Simulation summary

r2SCAN meta-GGA run on CaGe(BO3)2 (space group C2/c) finished: calculated min. direct gap = 5.42 eV
r²SCAN+U+rVV10 run on K2MnBr6 (space group P21/c, monoclinic) finished: calculated min. direct gap = 0.31 eV